## AgAu2Al2 (P-1)
r2SCAN results
interband imaginary permittivity ε″ at 3 eV: 14
interband imaginary permittivity ε″ at 5 eV: 4.2